[transition-state theory on r2SCAN+rVV10] clean W(110) surface, reaction HfCl4 → HfCl3* + Cl* at a full inhibitor layer of pinacolborane (bound by HBpin → BC6H12O2* + ½ H2; 2.7 per nm²), less one molecule per cell,, surface cell area 1.48 nm², p = 10 Pa (remark: not checked against measurements; the inhibitors move aside, over an unknown barrier; with estimated vibrations): log10 of the prefactor of the reaction from the adsorbed state in s⁻¹ (250 °C) = 13.1, log10 of the rate constant of the reaction from the adsorbed state in s⁻¹ (250 °C) = 10.8
[optB88-vdW//r2SCAN+rVV10] clean Co(0001) surface, reaction CoCp(CO)2 → Co(CO)2* + C5H5* (CoCp(CO)2 = dicarbonyl(cyclopentadienyl)cobalt) at a full inhibitor layer of aniline (bound by aniline → C6H6N* + ½ H2; 2.0 per nm²), less one molecule per cell,, simulation cell cross-section 1.47 nm² (remark: not checked against measurements; other bonds change too): reaction energy (from the separated reactants to the adsorbed products) = -1.74 eV
[transition-state theory on r2SCAN+rVV10] clean Cu(111) surface, reaction HfCp(NMe2)3 → Hf(C5H5)(NMe2)2* + NMe2* (HfCp(NMe2)3 = (cyclopentadienyl)tris(dimethylamido)hafnium) at a full inhibitor layer of (dimethylamino)dimethyl(octyl)silane (bound by SiMe2(nOct)(NMe2) → SiC12H28N* + ½ H2; 1.3 per nm²), surface cell area 1.48 nm², p = 10 Pa (remark: not checked against measurements; an unconfirmed saddle; with estimated vibrations): log10 of the prefactor of the reaction from the adsorbed state in s⁻¹ (250 °C) = 9.8, log10 of the rate constant of the reaction from the adsorbed state in s⁻¹ (250 °C) = -14.1
[r2SCAN+rVV10] bare Mo(110), reaction Ta(NtBu)(NMe2)3 → C10H26N4Ta* + H* (by C-H scission; Ta(NtBu)(NMe2)3 = (tert-butylimido)tris(dimethylamido)tantalum) at a full inhibitor layer of butanethiol (bound by BuSH → C4H9S* + ½ H2; 5.9 per nm²), less one molecule per cell,, 1.54 nm² cell (remark: not checked against measurements; from a constrained structure, not a true saddle): transition-state energy (relative to the separated reactants) = 2.64 eV, shift of the transition-state energy by the inhibitor (inhibited less uninhibited surface, each at its best site) = 6.14 eV
[r2SCAN+rVV10] wurtzite CoO(0001) with 5.7 bridging OH per nm² (a model of cobalt's native oxide), carrying the product of MoOF4 → MoOF3* + F*, reaction MoOF3* + H2 → MoHF3(OH)*, simulation cell cross-section 1.40 nm² (remark: the precursor's own reaction is doubtful): Bader charge of the reacting Mo atom at the transition state = 2.66 e, Bader charge of the reacting O atom at the transition state = -1.15 e
[transition-state theory on rev-vdW-DF2//r2SCAN+rVV10] a-HfO2 with a surface OH coverage of 6.7 per nm², reaction Hf(NMe2)4 → HfC8H24N4(H)* (in which the surface's O-H bond parts, with what it took from the surface in brackets; Hf(NMe2)4 = tetrakis(dimethylamido)hafnium) at a full inhibitor layer of benzoic acid (bound by PhCOOH + OH* → C7H5O2* + H2O; 5.0 per nm²), less one molecule per cell,, surface cell area 1.19 nm², p = 10 Pa (remark: not checked against measurements; from a constrained structure, not a true saddle; one patch of a glass that a learned potential made; with estimated vibrations): Arrhenius activation energy of the reaction from the adsorbed state (250 °C) = 1.72 eV, log10 of the rate constant of the reaction from the adsorbed state in s⁻¹ (250 °C) = -6.7, log10 of the reverse rate constant in s⁻¹ (250 °C) = 5.9, log10 of the forward rate per site in s⁻¹, ignoring the reverse reaction (250 °C) = -16.5
[transition-state theory on optB88-vdW//r2SCAN+rVV10] amorphous SiO2 with 4.1 OH per nm², HfCl4 adsorbed on a full inhibitor layer of octylphosphonic acid (bound by OctPO3H2 + OH* → PC8H18O3* + H2O; 4.1 per nm²), 1.45 nm² cell (remark: not checked against measurements; one patch of a glass that a learned potential made; the slab has a lower form; with estimated vibrations): Arrhenius activation energy of molecular desorption (250 °C) = 0.52 eV, log10 of the rate constant of molecular desorption in s⁻¹ (150 °C) = 10.2, log10 of the rate constant of molecular desorption in s⁻¹ (250 °C) = 11.4, log10 of the rate constant of molecular desorption in s⁻¹ (350 °C) = 12.2
[transition-state theory on rev-vdW-DF2//r2SCAN+rVV10] amorphous WO3 with 4.1 OH per nm² (a model of tungsten's native oxide), carrying the product of O-H* + Ru(C6H6)(chd) → O-Ru(C6H6)(chd·H)*, reaction Ru(C6H6)(chd·H)* + H2 → Ru(chd·H)(H2)* + C6H6 (with the co-reactant's H-H bond parted), 1.46 nm² cell, gas at 10 Pa (remark: not checked against measurements; a higher saddle may lie on the way; a lower path may exist; an unconfirmed saddle; one patch of a glass that a learned potential made; with estimated vibrations): Arrhenius activation energy of the reaction from the adsorbed state (250 °C) = 0.41 eV, log10 of the rate constant of the reaction from the adsorbed state in s⁻¹ (250 °C) = 7.6, log10 of the reaction probability per collision (250 °C) = -4.5
[rev-vdW-DF2//r2SCAN+rVV10] disordered RuO2 on Ru(0001) with an OH density of 3.8 nm⁻² (ruthenium native-oxide model), reaction O-H* + Hf(NMe2)4 → O-Hf(NMe2)3* + HNMe2 (Hf(NMe2)4 = tetrakis(dimethylamido)hafnium) at a full inhibitor layer of bis(dimethylamino)dimethylsilane (bound by SiMe2(NMe2)2 + H* → SiC4H12N* + C2H7N; 1.9 per nm²), simulation cell cross-section 1.57 nm² (remark: not checked against measurements; its electronic state is in doubt; one patch of a glass that a learned potential made): reaction energy (from the separated reactants to the adsorbed products) = -0.67 eV, reaction energy (from the separated reactants to the separated products) = -1.24 eV
[r2SCAN+rVV10] amorphous Si3N4 with 4.3 NH2 and 4.3 NH per nm², carrying the product of N-H* + MoCp2H2 → N-MoH2(C5H5)* + CpH, reaction MoH2(C5H5)* + H2 → MoH3* + CpH, simulation cell cross-section 1.16 nm² (remark: not checked against measurements; a lower path may exist; includes a rearrangement of the surface; its edge-sharing tetrahedra may be unusually reactive; one patch of a glass that a learned potential made; the slab has a lower form): activation barrier (from the adsorbed state) = 0.61 eV
[transition-state theory on optB88-vdW//r2SCAN+rVV10] bare Si0.5Ge0.5(100), with buckled dimers (p(2×2)), Si3H8 adsorbed, 1.22 nm² cell (remark: not checked against measurements; one random arrangement of the alloy): Arrhenius activation energy of molecular desorption (250 °C) = 0.76 eV, log10 of the rate constant of molecular desorption in s⁻¹ (150 °C) = 8.0, log10 of the rate constant of molecular desorption in s⁻¹ (250 °C) = 9.7, log10 of the rate constant of molecular desorption in s⁻¹ (350 °C) = 10.9, log10 of the rate constant of molecular desorption in s⁻¹ (450 °C) = 11.7
[transition-state theory on rev-vdW-DF2//r2SCAN+rVV10] bare Ru(0001), reaction Ru(EtCp)2 → C14H17Ru* + H* (by C-H scission; Ru(EtCp)2 = bis(ethylcyclopentadienyl)ruthenium) at a full inhibitor layer of (3-aminopropyl)triethoxysilane (bound by APTES → SiC9H22NO3* + ½ H2; 1.3 per nm²), 1.57 nm² cell, gas at 10 Pa (remark: not checked against measurements; assumes that the H is carried off; the inhibitors move aside, over an unknown barrier; with estimated vibrations): log10 of the net rate per site in s⁻¹, ignoring competing reactions (150 °C) = 1.1, log10 of the net rate per site in s⁻¹, ignoring competing reactions (250 °C) = 0.6, log10 of the net rate per site in s⁻¹, ignoring competing reactions (350 °C) = 0.3
[transition-state theory on r2SCAN+rVV10] clean TiN(100), reaction Mo(cht)(CO)3 → Mo(cht)(CO)2* + CO* (and then CO leaves to the gas; Mo(cht)(CO)3 = tricarbonyl(cycloheptatriene)molybdenum) at a full inhibitor layer of bis(dimethylamino)dimethylsilane (bound by SiMe2(NMe2)2 → SiC4H12N* + C2H6N*; 1.1 per nm²), less one molecule per cell,, surface cell area 1.78 nm², p = 10 Pa (remark: not checked against measurements; a spectator ligand has slipped on or left its metal; with estimated vibrations): Arrhenius activation energy of the reaction from the adsorbed state (250 °C) = 0.71 eV, log10 of the prefactor of the reaction from the adsorbed state in s⁻¹ (250 °C) = 13.1, log10 of the rate constant of the reaction from the adsorbed state in s⁻¹ (250 °C) = 6.2, log10 of the reverse rate constant in s⁻¹ (250 °C) = 5.0, log10 of the reaction probability per collision (250 °C) = 0.0
[transition-state theory on optB88-vdW//r2SCAN+rVV10 (no better than guessing on published processes)] bare Mo(110) versus aminated monoclinic HfO2(001), with 3.8 bridging NH2 and 3.8 bridging OH per nm², initial uptake of MoO2Cl2 with no inhibitor, precursor partial pressure 10 Pa (remark: r2SCAN+rVV10 missed its lab check on sticking probabilities; first steps on ideal surfaces, not a film's selectivity; the limits are for a further step that takes 1 s or no time; the slab has a lower form; this approach missed its lab check on selectivity; uptake on Mo(110) may be too high; uptake on nitrided HfO2 may be too high): lower limit of log10 of the uptake rate on Mo(110) over that on nitrided HfO2 (550 °C) = 0.1, upper limit of log10 of the uptake rate on Mo(110) over that on nitrided HfO2 (550 °C) = 1.2
[r2SCAN+rVV10] amorphous Al2O3 with 7.2 OH per nm², reaction Mo(CO)6 → Mo(CO)5* + CO at a full inhibitor layer of octylphosphonic acid (bound by OctPO3H2 → OctPO3H2*; 4.5 per nm²), less one molecule per cell,, 1.11 nm² cell (remark: an unconfirmed saddle; one patch of a glass that a learned potential made; the reference layer relaxed to a lower form; the slab has a lower form): Bader charge of the reacting O atom at the transition state = -1.45 e, Bader charge of the reacting Mo atom at the transition state = 1.42 e, Bader charge of the reacting C atom at the transition state = 1.12 e
[transition-state theory on optB88-vdW//r2SCAN+rVV10] clean Pt(111) surface, reaction Hf(NMe2)4 → Hf(NMe2)3* + NMe2* (Hf(NMe2)4 = tetrakis(dimethylamido)hafnium) at a full inhibitor layer of pyridine (bound by pyridine → C5H4N* + ½ H2; 4.2 per nm²), surface cell area 1.67 nm², p = 10 Pa (remark: not checked against measurements; from a constrained structure, not a true saddle; with estimated vibrations): log10 of the rate constant of the reaction from the adsorbed state in s⁻¹ (250 °C) = -25.3